DFT results

| crystal | space group | method | mh (∥ ab) [m_e] | hole mass parallel to the c-axis [m_e] |
|---|---|---|---|---|
| CaCl6KLa | P-31c | r2SCAN+rVV10 | 15 | 2.5 |